Relaxed structures from a DFT study of interstitial H in amorphous In-Sn oxide (In:Sn = 5:1)

They can include metastable forms and reference structures, such as a clean host or a free molecule. Learned potentials proposed many of the starting structures, and made any amorphous part.

A periodic cell (HIn50O95Sn10, charge +1), relaxed in r2SCAN:
156
Lattice="12.5885 0 0 0 12.5885 0 0 0 12.5885" pbc="T T T"
O 8.693 5.586 0.027
In 7.789 7.564 0.019
O 3.41 7.925 0.066
In 4.396 5.881 0.191
Sn 10.666 5.876 0.252
In 1.362 7.077 0.256
In 6.999 4.327 0.381
O 2.416 2.62 0.541
O 10.737 3.738 0.528
In 0.331 3.422 0.566
O 0.93 9.283 0.833
O 6.328 6.322 0.932
O 3.737 11.597 0.93
O 6.909 0.158 1.043
In 11.308 9.162 0.995
In 4.341 9.495 1.046
O 10.197 11.039 1.114
O 12.145 7.03 1.371
In 1.957 0.531 1.464
O 2.662 5.887 1.542
In 8.041 10.758 1.487
O 9.531 1.548 1.731
O 4.967 4.181 1.662
O 0.053 1.615 1.773
In 11.168 0.15 1.855
O 8.278 8.5 1.951
O 5.976 10.138 2.205
In 3.024 3.711 2.316
In 5.2 12.172 2.325
O 7.651 3.674 2.441
O 10.292 5.679 2.392
In 9.757 3.605 2.455
O 0.67 4.248 2.51
In 7.649 1.363 2.746
O 1.144 11.715 2.766
O 3.338 9.004 2.889
In 1.204 9.61 2.907
O 11.459 9.123 3.119
O 2.442 1.785 3.21
In 6.558 8.236 3.156
In 6.156 4.989 3.272
In 12.381 6.007 3.312
O 7.818 11.816 3.284
O 5.651 1.284 3.442
O 5.169 6.79 3.429
In 9.658 7.454 3.425
In 3.114 6.829 3.474
In 0.435 2.548 3.796
O 11.006 12.18 3.83
O 1.128 7.511 3.87
O 10.878 2.831 4.017
O 3.295 4.747 4.104
O 7.779 6.61 4.255
O 3.99 11.822 4.276
O 9.044 8.986 4.689
In 1.935 12.394 4.681
O 8.202 1.74 4.833
In 10.796 10.33 4.811
H 8.44 5.289 4.937
O 10.932 6.307 4.922
O 6.048 9.268 4.942
In 3.96 9.768 4.896
O 1.773 10.218 4.947
In 7.553 10.767 5.042
In 10.102 0.864 5.176
O 0.413 1.058 5.211
O 5.99 4.169 5.232
O 0.345 4.249 5.332
O 8.791 4.435 5.32
In 5.151 0.682 5.385
O 3.278 7.755 5.516
In 4.002 3.664 5.679
In 10.829 4.109 5.738
O 9.29 11.576 5.753
In 1.226 8.45 5.904
O 3.467 1.748 6.103
Sn 7.481 3.086 6.118
In 7.886 7.697 6.114
O 11.75 9.048 6.198
O 6.202 11.797 6.433
O 10.709 2.157 6.734
O 6.002 2.02 6.94
In 11.099 7.139 6.913
O 0.657 6.697 6.976
In 4.263 6.742 6.983
O 7.949 9.579 7.008
O 11.41 11.762 7.046
O 3.032 4.921 7.063
O 3.963 10.045 7.093
Sn 1.005 4.633 7.183
In 12.568 0.955 7.259
O 6.135 7.578 7.298
O 1.887 12.448 7.285
O 9.123 6.697 7.57
In 5.956 9.842 7.604
O 11.245 4.901 7.735
O 1.169 2.72 7.814
In 9.075 11.211 7.832
O 8.473 0.606 7.886
O 8.273 3.545 7.952
O 1.414 9.405 7.969
In 2.979 1.609 8.234
In 6.386 0.348 8.33
In 12.041 10.293 8.3
O 5.261 5.303 8.409
Sn 2.705 10.979 8.382
In 9.805 1.859 8.694
O 3.139 7.163 8.781
O 11.608 8.187 8.807
O 4.18 12.455 8.832
Sn 9.37 5.103 8.918
In 1.004 7.456 8.992
O 7.154 11.043 9.028
O 11.711 1.046 9.208
O 1.221 5.236 9.178
O 3.915 3.231 9.395
In 6.473 6.981 9.389
O 10.12 10.413 9.434
In 6.285 3.712 9.507
Sn 3.487 5.256 9.533
O 5.491 8.979 9.525
O 0.726 11.441 9.702
O 6.441 1.71 9.87
O 7.628 5.31 9.881
O 10.135 3.424 10.04
In 12.117 4.427 10.198
O 10.572 6.065 10.279
O 2.428 1.3 10.385
O 7.989 8.17 10.447
In 10.192 8.332 10.365
O 3.068 10.373 10.414
In 3.768 8.355 10.61
Sn 0.401 0.756 10.746
O 4.806 6.514 10.719
Sn 6.794 10.024 10.771
O 1.448 8.083 10.911
O 8.773 0.506 11.034
O 0.2 2.73 11.203
O 5.816 11.723 11.258
In 3.748 12.25 11.268
O 2.854 4.799 11.424
In 10.066 11.436 11.414
Sn 3.62 2.868 11.464
O 5.425 4.012 11.505
O 11.531 9.825 11.524
In 1.036 10.193 11.47
Sn 6.79 0.898 11.716
O 11.334 0.488 12.034
In 9.812 2.115 12.045
O 8.329 10.352 12.018
O 4.727 1.347 12.115
O 12.571 5.379 12.072
O 5.936 8.915 12.244
O 1.472 12.232 12.168
O 7.777 2.591 12.254
O 10.049 7.82 12.459

A periodic cell (HIn50O95Sn10, charge +1), relaxed in HSE06:
156
Lattice="12.5885 0 0 0 12.5885 0 0 0 12.5885" pbc="T T T"
O 8.703 5.583 0
In 7.792 7.557 0.019
O 3.406 7.945 0.056
In 4.362 5.888 0.174
Sn 10.648 5.87 0.342
In 1.337 7.111 0.281
In 6.986 4.335 0.369
O 2.371 2.623 0.523
In 0.265 3.395 0.58
O 10.691 3.716 0.563
O 6.308 6.289 0.808
O 0.927 9.267 0.827
O 3.76 11.572 0.916
In 11.301 9.166 1.024
O 6.862 0.148 1.061
In 4.358 9.486 1.05
O 10.172 11.043 1.131
In 1.926 0.559 1.444
O 12.133 7.016 1.438
O 2.638 5.924 1.542
In 8.014 10.743 1.49
O 4.889 4.165 1.599
O 0.015 1.589 1.78
O 9.484 1.551 1.752
In 11.099 0.163 1.867
O 8.271 8.448 1.969
O 5.98 10.129 2.228
In 2.956 3.734 2.287
In 5.172 12.154 2.339
O 7.576 3.678 2.433
O 10.249 5.656 2.417
In 9.682 3.596 2.488
O 0.674 4.232 2.505
In 7.623 1.325 2.746
O 1.247 11.71 2.751
O 3.351 9.008 2.893
In 1.221 9.618 2.905
O 11.62 9.264 3.105
O 2.422 1.816 3.176
In 6.569 8.229 3.19
In 5.98 4.88 3.264
In 12.415 5.993 3.346
O 5.189 6.775 3.296
O 7.858 11.79 3.287
O 5.657 1.242 3.468
In 3.142 6.849 3.47
In 9.591 7.371 3.475
In 0.418 2.526 3.797
O 11.046 12.203 3.844
O 1.168 7.481 3.899
O 10.884 2.84 3.991
O 3.449 4.745 4.049
O 7.755 6.652 4.344
O 4.024 11.823 4.31
In 1.975 12.38 4.623
O 9.112 8.985 4.675
O 8.219 1.736 4.81
In 10.831 10.328 4.794
H 8.415 5.291 4.904
O 10.95 6.319 4.901
O 6.071 9.274 4.948
In 3.985 9.769 4.901
O 1.82 10.218 4.951
In 7.583 10.765 5.051
In 10.088 0.847 5.164
O 0.51 1.048 5.214
O 5.972 4.14 5.242
O 8.795 4.408 5.16
O 0.349 4.269 5.302
In 5.191 0.683 5.421
O 3.324 7.758 5.518
In 3.967 3.679 5.707
In 10.823 4.111 5.703
O 9.32 11.563 5.761
In 1.252 8.463 5.904
Sn 7.508 3.101 6.07
O 3.54 1.759 6.15
In 7.891 7.714 6.157
O 11.788 9.052 6.177
O 6.245 11.799 6.448
O 10.768 2.134 6.665
O 6.102 2.004 6.946
In 11.132 7.165 6.892
O 2.986 4.959 7.027
O 0.668 6.724 6.984
In 4.25 6.763 7.024
O 7.966 9.591 7.004
O 4.01 10.041 7.096
O 11.423 11.76 7.09
In 0.015 0.944 7.237
Sn 0.958 4.643 7.182
O 6.139 7.578 7.344
O 1.897 12.451 7.379
O 9.174 6.678 7.506
In 5.988 9.848 7.635
O 11.303 4.886 7.656
O 1.201 2.731 7.755
O 8.451 3.556 7.805
In 9.118 11.205 7.842
O 8.541 0.584 7.973
O 1.438 9.439 7.984
In 6.45 0.355 8.348
In 2.972 1.601 8.255
In 12.066 10.317 8.344
O 5.194 5.299 8.419
Sn 2.77 10.973 8.372
In 9.884 1.914 8.607
O 3.109 7.168 8.795
O 11.616 8.226 8.804
O 4.208 12.459 8.831
Sn 9.377 5.103 8.863
In 0.989 7.477 8.996
O 7.165 11.026 9.044
O 11.763 1.119 9.175
O 1.192 5.244 9.181
O 3.873 3.24 9.405
In 6.444 6.974 9.426
In 6.196 3.712 9.543
Sn 3.434 5.262 9.54
O 10.113 10.403 9.463
O 5.481 8.987 9.554
O 7.599 5.268 9.753
O 0.631 11.448 9.789
O 6.466 1.726 9.873
O 10.135 3.442 10.006
In 12.091 4.453 10.232
O 10.57 6.085 10.162
O 2.409 1.298 10.39
In 10.2 8.319 10.377
O 3.044 10.39 10.392
O 7.982 8.146 10.461
In 3.739 8.366 10.61
Sn 0.379 0.763 10.748
O 4.763 6.518 10.706
Sn 6.787 10.025 10.791
O 1.428 8.086 10.919
O 8.722 0.466 11.151
O 0.177 2.742 11.215
O 5.811 11.728 11.252
In 3.741 12.245 11.27
O 2.833 4.797 11.422
In 10.046 11.421 11.438
Sn 3.582 2.868 11.466
O 5.388 4.003 11.501
In 1.005 10.204 11.49
O 11.503 9.817 11.568
Sn 6.762 0.899 11.735
O 11.299 0.502 12.006
In 9.768 2.11 12.044
O 8.319 10.316 12.04
O 4.702 1.351 12.085
O 12.496 5.39 12.105
O 1.464 12.248 12.177
O 7.744 2.594 12.266
O 5.949 8.928 12.266
O 10.075 7.797 12.473

A periodic cell (In50O95Sn10), relaxed in r2SCAN:
155
Lattice="12.5885 0 0 0 12.5885 0 0 0 12.5885" pbc="T T T"
In 7.892 7.524 0.007
O 8.736 5.549 0.095
O 3.361 7.871 0.144
In 4.382 5.905 0.253
Sn 10.704 5.863 0.267
In 1.352 7.082 0.291
In 6.979 4.343 0.415
O 2.444 2.626 0.579
In 0.357 3.425 0.61
O 10.769 3.729 0.561
O 6.349 6.394 0.815
O 0.967 9.313 0.852
O 6.926 0.165 1.039
In 11.33 9.175 1.04
O 3.742 11.662 0.961
In 4.205 9.543 1.063
O 10.159 11.045 1.13
O 12.134 7.053 1.415
In 1.99 0.569 1.499
In 8.024 10.756 1.495
O 2.62 5.835 1.581
O 9.517 1.551 1.739
O 5.021 4.241 1.701
O 0.062 1.616 1.803
In 11.158 0.164 1.866
O 8.26 8.498 1.929
O 5.944 10.103 2.119
In 3.064 3.731 2.343
O 10.308 5.654 2.416
In 5.249 12.155 2.364
In 9.766 3.595 2.481
O 7.663 3.694 2.461
O 0.614 4.255 2.556
In 7.637 1.391 2.755
O 1.247 11.787 2.846
O 3.302 9.034 2.925
In 1.21 9.695 2.951
In 6.468 8.251 3.097
O 11.656 9.333 3.119
O 5.092 6.773 3.234
O 2.447 1.851 3.261
O 7.673 11.799 3.295
O 5.635 1.334 3.417
In 6.226 5.029 3.376
In 12.367 6.014 3.377
In 3.072 6.824 3.501
In 9.506 7.29 3.451
In 0.412 2.56 3.839
O 10.978 12.213 3.841
O 1.116 7.51 3.925
O 10.851 2.808 4.055
O 3.239 4.75 4.146
O 7.594 6.687 4.169
O 4.065 11.84 4.299
O 9.117 8.918 4.662
In 2.034 12.476 4.748
O 8.159 1.737 4.842
In 10.834 10.325 4.81
O 10.903 6.355 4.947
O 6.017 9.269 4.912
In 3.953 9.788 4.917
O 1.805 10.261 5.013
In 7.585 10.681 5.037
In 10.056 0.872 5.202
O 0.445 1.068 5.254
O 5.936 4.174 5.276
In 5.282 0.699 5.384
O 0.266 4.264 5.378
O 8.762 4.547 5.522
O 3.3 7.749 5.533
In 3.96 3.612 5.669
O 9.3 11.536 5.735
In 10.737 4.108 5.787
In 1.246 8.466 5.928
O 3.516 1.673 6.11
Sn 7.526 3.168 6.146
In 7.927 7.541 6.113
O 11.773 9.066 6.241
O 6.265 11.77 6.436
O 10.701 2.128 6.778
O 6.075 2.02 6.943
In 11.118 7.148 6.945
O 0.671 6.705 7.003
In 4.261 6.69 6.991
O 7.99 9.487 6.961
O 3.026 4.891 7.061
O 3.996 10.05 7.094
O 11.379 11.758 7.108
Sn 0.99 4.634 7.209
In 12.552 0.955 7.287
O 6.157 7.502 7.254
O 1.876 12.445 7.344
In 5.998 9.787 7.543
O 9.16 6.736 7.68
O 1.185 2.715 7.817
O 11.267 4.892 7.81
In 9.097 11.161 7.817
O 8.507 0.556 7.913
O 1.444 9.417 7.997
O 8.258 3.511 8.099
In 6.417 0.329 8.338
In 2.988 1.604 8.255
In 12.063 10.289 8.332
Sn 2.756 10.975 8.388
O 5.273 5.284 8.451
In 9.794 1.842 8.743
O 3.172 7.153 8.797
O 11.647 8.182 8.848
O 4.209 12.465 8.814
Sn 9.385 5.09 8.974
In 1.055 7.465 9.02
O 7.178 10.996 8.99
O 11.726 1.071 9.247
O 1.241 5.236 9.206
O 3.895 3.234 9.418
In 6.469 6.968 9.392
O 5.521 8.943 9.441
In 6.333 3.713 9.529
O 10.109 10.379 9.461
Sn 3.507 5.267 9.586
O 0.692 11.438 9.757
O 6.445 1.707 9.871
O 7.647 5.342 9.945
O 10.165 3.408 10.104
In 12.144 4.417 10.222
O 10.582 6.056 10.349
O 2.444 1.277 10.412
In 10.209 8.328 10.38
O 3.085 10.393 10.416
O 7.963 8.167 10.513
In 3.856 8.397 10.701
Sn 6.751 10.041 10.743
Sn 0.404 0.748 10.787
O 4.806 6.516 10.756
O 1.464 8.101 10.938
O 8.782 0.513 11.046
O 0.242 2.73 11.243
O 5.838 11.79 11.181
In 3.764 12.259 11.296
In 10.039 11.425 11.441
Sn 3.632 2.871 11.48
O 5.436 4 11.511
O 2.864 4.795 11.468
In 1.034 10.195 11.49
O 11.518 9.836 11.571
Sn 6.797 0.927 11.722
O 8.265 10.328 12.032
O 11.322 0.485 12.068
O 4.741 1.361 12.145
In 9.822 2.131 12.061
O 0.014 5.382 12.105
O 5.579 9.081 12.072
O 1.466 12.238 12.214
O 7.785 2.619 12.259
O 10.088 7.814 12.476

A periodic cell (HIn50O95Sn10, charge -1), relaxed in r2SCAN:
156
Lattice="12.5885 0 0 0 12.5885 0 0 0 12.5885" pbc="T T T"
O 3.279 8.121 0.048
In 7.207 4.334 0.136
In 7.82 7.59 0.095
In 1.235 7.217 0.333
Sn 10.667 5.882 0.387
In 4.44 6.284 0.447
In 0.24 3.363 0.566
O 10.687 3.705 0.556
O 2.376 2.575 0.668
O 3.668 11.611 0.818
O 6.477 6.107 0.895
O 0.852 9.369 0.907
O 6.951 0.053 1.02
In 11.239 9.195 1.187
In 4.413 9.418 1.197
O 10.16 11.083 1.161
In 1.973 0.551 1.317
O 4.616 4.152 1.294
O 12.037 7.091 1.541
In 8.002 10.755 1.537
O 2.498 6.143 1.626
O 9.49 1.522 1.742
O 0.088 1.592 1.839
In 11.093 0.195 1.933
O 8.203 8.62 1.903
O 7.549 3.584 2.249
In 2.723 4.123 2.294
O 4.876 7.508 2.308
O 5.964 10.285 2.299
In 5.062 12.188 2.263
O 10.187 5.557 2.426
In 9.684 3.503 2.534
O 0.519 4.306 2.484
In 7.579 1.355 2.629
In 1.264 10.053 2.94
O 3.208 9.336 3.006
O 1.652 12.107 3.005
In 5.895 4.696 3.074
O 5.57 1.356 3.152
In 6.617 8.228 3.217
O 11.806 9.748 3.187
In 12.325 6.057 3.446
O 7.946 11.873 3.39
In 3.148 7.157 3.467
O 2.516 2.603 3.707
In 0.347 2.542 3.864
O 3.868 5.161 3.854
O 6.917 6.272 3.986
In 9.04 6.332 3.963
O 1.122 7.483 4.008
O 11.027 12.459 3.956
O 10.829 2.727 4.051
O 4.244 11.964 4.381
O 8.595 8.234 4.668
O 8.847 4.372 4.826
O 5.711 3.454 4.852
In 2.337 0.026 5.039
O 7.839 1.76 4.972
O 10.905 6.167 5.038
O 5.97 9.274 4.972
In 3.967 9.94 4.977
In 11.244 10.662 5.005
O 1.779 10.386 5.103
In 7.503 10.717 5.062
In 9.71 0.825 5.232
In 5.585 1.031 5.246
O 0.664 1.11 5.264
In 3.61 3.523 5.267
O 0.247 4.238 5.337
O 3.377 7.841 5.545
In 10.696 3.967 5.843
O 9.346 11.339 5.779
In 1.271 8.503 5.91
Sn 7.388 3.582 6.055
O 3.749 1.633 6.198
O 11.765 9.001 6.207
In 7.673 7.519 6.36
O 6.302 11.977 6.399
H 6.938 5.244 6.578
O 10.792 1.952 6.652
O 2.917 4.862 6.71
In 11.135 7.13 6.919
O 11.658 11.66 6.893
In 4.103 6.603 7.036
O 0.698 6.714 7.008
O 7.826 9.525 6.995
In 0.028 0.943 7.214
Sn 0.946 4.617 7.19
O 3.956 10.154 7.153
O 1.952 12.494 7.342
O 6.263 2.47 7.386
O 8.947 3.641 7.518
O 5.944 7.556 7.458
O 9.194 6.672 7.586
In 5.883 9.835 7.697
O 8.551 0.525 7.833
O 1.229 2.712 7.798
O 11.458 4.817 7.803
In 8.962 11.089 7.879
O 1.441 9.394 7.993
In 6.428 0.396 8.29
In 3.034 1.653 8.328
In 12.022 10.238 8.308
O 4.982 5.29 8.528
Sn 2.668 11.022 8.458
In 9.845 1.87 8.583
O 11.59 8.168 8.834
Sn 9.383 5.075 8.908
O 3.089 7.139 8.883
O 4.267 12.464 8.874
In 0.984 7.453 9.01
O 11.693 0.992 9.145
O 7.111 11.016 9.062
In 6.034 3.537 9.276
O 1.291 5.211 9.251
O 10.111 10.37 9.416
In 6.361 6.873 9.519
O 7.515 5.116 9.561
O 5.449 8.97 9.616
O 3.78 3.2 9.71
O 0.607 11.343 9.712
Sn 3.385 5.238 9.82
O 6.474 1.612 9.926
O 10.104 3.371 10.052
O 2.285 0.958 10.227
In 12.102 4.452 10.212
O 10.588 6.053 10.196
In 10.194 8.297 10.428
O 3.012 10.415 10.429
O 7.961 8.081 10.458
In 3.677 8.406 10.613
Sn 0.343 0.713 10.705
Sn 6.776 9.967 10.83
O 4.743 6.565 10.88
O 1.325 8.091 10.947
O 8.782 0.427 10.991
O 0.184 2.727 11.184
In 3.793 12.325 11.186
O 5.656 4.044 11.34
O 5.8 11.66 11.319
In 0.962 10.193 11.515
In 10.059 11.409 11.452
O 11.454 9.805 11.597
Sn 6.849 0.798 11.712
O 2.903 4.883 11.744
In 9.834 2.108 11.945
O 11.286 0.528 12.029
Sn 3.988 3.159 12.034
O 8.336 10.307 12.019
O 12.515 5.422 12.139
O 4.779 1.357 12.205
O 1.226 12.194 12.227
O 7.827 2.471 12.288
O 5.973 8.843 12.329
O 8.792 5.619 12.37
O 10.076 7.82 12.53

A periodic cell (HIn50O95Sn10, charge -1), relaxed in HSE06:
156
Lattice="12.5885 0 0 0 12.5885 0 0 0 12.5885" pbc="T T T"
In 7.218 4.351 0.132
In 7.83 7.61 0.093
O 3.284 8.139 0.051
In 1.235 7.239 0.349
Sn 10.676 5.888 0.423
In 4.436 6.294 0.446
In 0.231 3.342 0.57
O 10.69 3.688 0.552
O 2.379 2.574 0.676
O 6.467 6.14 0.783
O 3.652 11.656 0.807
O 0.839 9.376 0.899
O 6.942 0.075 1.02
In 11.243 9.21 1.186
In 4.43 9.404 1.213
O 10.165 11.094 1.166
In 1.956 0.538 1.288
O 4.618 4.158 1.3
In 7.981 10.765 1.534
O 2.51 6.156 1.618
O 12.041 7.096 1.558
O 9.479 1.509 1.755
O 0.077 1.573 1.837
O 8.175 8.646 1.898
In 11.074 0.198 1.967
O 7.555 3.562 2.242
In 5.047 12.201 2.246
In 2.721 4.135 2.285
O 4.888 7.517 2.312
O 5.944 10.32 2.284
O 10.197 5.536 2.44
In 9.695 3.483 2.508
O 0.526 4.308 2.469
In 7.58 1.339 2.644
In 1.272 10.065 2.929
O 3.197 9.321 3.001
O 1.66 12.105 2.987
In 5.882 4.613 3.09
O 5.577 1.337 3.163
In 6.639 8.19 3.233
O 11.822 9.765 3.187
In 12.328 6.048 3.449
O 7.949 11.866 3.387
In 3.166 7.147 3.473
O 2.513 2.642 3.711
O 3.875 5.151 3.847
In 0.363 2.551 3.86
O 6.931 6.202 3.868
O 10.857 2.75 4.024
In 9.029 6.257 3.993
O 1.145 7.433 4.028
O 10.999 12.444 3.975
O 4.225 11.963 4.388
O 8.558 8.142 4.681
O 5.702 3.423 4.878
O 8.859 4.334 4.861
O 5.979 9.297 4.931
O 7.847 1.751 4.983
O 10.915 6.148 5.037
In 3.974 9.932 4.966
In 11.233 10.648 5.012
In 2.322 12.583 5.029
O 1.795 10.365 5.091
In 7.463 10.772 5.075
In 9.696 0.806 5.246
In 5.547 1.046 5.246
O 0.68 1.106 5.245
In 3.593 3.535 5.278
O 0.263 4.229 5.348
O 3.393 7.838 5.553
In 10.723 3.954 5.83
O 9.332 11.327 5.795
In 1.274 8.493 5.9
Sn 7.395 3.562 6.072
O 3.747 1.658 6.212
O 11.768 8.977 6.191
In 7.712 7.549 6.427
O 6.3 12.029 6.398
O 10.794 1.94 6.627
H 6.936 5.225 6.561
O 2.913 4.883 6.707
In 11.161 7.107 6.919
O 11.684 11.642 6.874
O 0.709 6.718 7.024
O 7.792 9.556 6.989
In 4.099 6.614 7.061
O 3.971 10.162 7.15
In 0.041 0.937 7.186
Sn 0.95 4.618 7.198
O 1.957 12.486 7.335
O 6.285 2.482 7.414
O 8.957 3.636 7.533
O 5.96 7.546 7.478
O 9.224 6.667 7.591
In 5.869 9.823 7.732
O 1.245 2.712 7.772
O 11.471 4.811 7.776
O 8.568 0.52 7.879
In 8.942 11.089 7.896
O 1.444 9.403 7.983
In 6.439 0.412 8.297
In 3.026 1.653 8.331
In 12.023 10.24 8.307
Sn 2.673 11.023 8.446
O 4.968 5.297 8.546
In 9.877 1.883 8.558
O 11.6 8.178 8.839
Sn 9.383 5.067 8.907
O 3.081 7.14 8.897
O 4.258 12.467 8.867
In 0.989 7.469 9.014
O 11.723 1.018 9.109
O 7.091 11.013 9.065
In 6.026 3.541 9.29
O 1.286 5.215 9.259
O 10.107 10.369 9.404
O 7.515 5.127 9.546
In 6.351 6.87 9.553
O 5.452 8.966 9.638
O 3.772 3.206 9.712
O 0.587 11.34 9.712
Sn 3.377 5.237 9.827
O 6.464 1.615 9.931
O 10.118 3.367 10.041
O 2.274 0.941 10.217
In 12.101 4.465 10.237
O 10.588 6.048 10.167
In 10.203 8.296 10.434
O 3.007 10.422 10.405
O 7.964 8.086 10.471
In 3.67 8.417 10.621
Sn 0.335 0.717 10.687
Sn 6.769 9.983 10.845
O 4.717 6.574 10.879
O 8.76 0.416 11.029
O 1.322 8.101 10.956
O 0.19 2.734 11.185
In 3.806 12.335 11.159
O 5.657 4.042 11.345
O 5.803 11.679 11.317
In 0.941 10.203 11.505
In 10.049 11.413 11.463
O 11.437 9.812 11.597
Sn 6.846 0.817 11.718
O 2.915 4.875 11.743
In 9.827 2.109 11.925
O 11.269 0.542 11.968
Sn 3.994 3.168 12.041
O 8.329 10.316 12.025
O 4.774 1.371 12.179
O 12.494 5.429 12.155
O 1.183 12.195 12.216
O 7.834 2.494 12.267
O 5.972 8.871 12.33
O 8.816 5.627 12.408
O 10.094 7.821 12.538

A periodic cell (In50O95Sn10), relaxed in r2SCAN:
155
Lattice="12.5885 0 0 0 12.5885 0 0 0 12.5885" pbc="T T T"
O 3.328 8.103 0.023
In 7.849 7.561 0.078
In 7.224 4.306 0.152
Sn 10.695 5.871 0.335
In 1.279 7.186 0.293
In 4.495 6.27 0.427
In 0.31 3.367 0.53
O 10.742 3.701 0.504
O 2.423 2.553 0.649
O 3.692 11.638 0.817
O 0.881 9.33 0.865
O 6.965 0.082 1.027
O 6.529 6.064 0.995
In 11.262 9.171 1.143
O 10.206 11.065 1.12
In 4.433 9.419 1.172
In 1.991 0.523 1.298
O 4.673 4.136 1.258
O 12.064 7.06 1.492
In 8.045 10.755 1.497
O 2.548 6.125 1.598
O 9.54 1.488 1.719
O 0.126 1.613 1.821
In 11.166 0.171 1.872
O 8.232 8.615 1.866
In 5.109 12.217 2.23
O 7.609 3.582 2.303
In 2.793 4.106 2.269
O 4.922 7.505 2.296
O 5.983 10.299 2.259
In 9.756 3.474 2.432
O 10.193 5.538 2.398
O 0.565 4.309 2.458
In 7.642 1.331 2.666
In 1.267 9.975 2.905
O 3.236 9.322 2.979
O 1.559 12.051 2.954
In 6.001 4.815 3.084
In 6.647 8.28 3.178
O 11.811 9.645 3.158
O 5.63 1.333 3.262
O 8 11.831 3.345
In 12.365 6.067 3.392
In 3.188 7.142 3.437
O 2.57 2.616 3.7
In 0.394 2.575 3.834
O 3.951 5.158 3.813
In 9.107 6.381 3.939
O 11.114 12.389 3.889
O 10.83 2.759 4.038
O 1.164 7.483 3.966
O 6.989 6.386 4.105
O 4.16 11.933 4.347
O 8.738 8.334 4.62
O 7.993 1.654 4.9
O 5.861 3.715 4.962
O 10.957 6.172 4.985
O 6.014 9.287 4.952
In 3.983 9.904 4.958
In 11.247 10.585 4.954
In 7.587 10.707 5.031
In 2.214 12.516 4.99
O 8.805 4.504 5.08
O 1.775 10.337 5.068
In 9.9 0.803 5.195
In 3.723 3.53 5.237
In 5.447 0.834 5.287
O 0.64 1.144 5.25
O 0.279 4.236 5.322
O 3.406 7.82 5.519
In 10.745 3.999 5.808
O 9.407 11.352 5.764
In 1.291 8.462 5.891
Sn 7.51 3.271 6.018
O 3.744 1.66 6.19
O 11.786 8.973 6.199
In 7.731 7.593 6.254
O 6.327 11.904 6.401
O 10.792 2.002 6.677
O 2.958 4.846 6.674
O 11.722 11.655 6.826
In 11.139 7.104 6.906
In 4.15 6.581 6.999
O 0.712 6.683 6.983
O 7.862 9.544 6.973
O 3.978 10.137 7.13
In 0.045 0.95 7.219
Sn 0.993 4.602 7.164
O 6.24 2.379 7.331
O 1.977 12.482 7.299
O 6.028 7.485 7.383
O 9.17 6.64 7.525
O 8.771 3.565 7.634
In 5.911 9.819 7.659
O 8.548 0.513 7.812
O 1.231 2.706 7.81
O 11.405 4.832 7.756
In 8.994 11.093 7.862
O 1.472 9.363 7.96
In 6.44 0.351 8.31
In 3.059 1.651 8.303
In 12.054 10.225 8.255
Sn 2.679 11.009 8.437
O 5.05 5.262 8.478
In 9.836 1.831 8.613
O 3.132 7.101 8.849
O 11.616 8.148 8.805
O 4.297 12.456 8.843
Sn 9.409 5.066 8.884
In 1.015 7.432 8.981
O 7.137 10.99 9.046
O 11.695 0.941 9.14
O 1.312 5.192 9.212
In 6.103 3.527 9.255
O 10.156 10.372 9.381
In 6.413 6.873 9.476
O 7.552 5.128 9.57
O 5.491 8.933 9.569
O 3.836 3.186 9.675
O 0.668 11.319 9.66
Sn 3.44 5.216 9.784
O 6.538 1.615 9.908
O 10.155 3.364 10.029
O 2.318 0.943 10.195
In 12.138 4.433 10.19
O 10.614 6.039 10.186
O 8.001 8.084 10.443
In 10.227 8.292 10.398
O 3.063 10.397 10.404
In 3.716 8.379 10.581
Sn 0.38 0.695 10.682
Sn 6.807 9.947 10.808
O 4.797 6.542 10.855
O 1.381 8.07 10.911
O 8.826 0.433 10.954
O 0.22 2.705 11.157
In 3.828 12.317 11.16
O 5.706 4.031 11.321
O 5.839 11.651 11.307
In 10.099 11.4 11.418
In 0.999 10.168 11.476
O 11.49 9.787 11.556
Sn 6.888 0.799 11.703
O 2.936 4.866 11.703
In 9.882 2.096 11.915
O 11.328 0.511 12.019
Sn 4.033 3.153 12.015
O 8.36 10.331 11.99
O 12.559 5.408 12.102
O 4.823 1.348 12.173
O 1.26 12.169 12.194
O 7.879 2.459 12.3
O 6.01 8.811 12.306
O 8.803 5.6 12.358
O 10.098 7.806 12.497
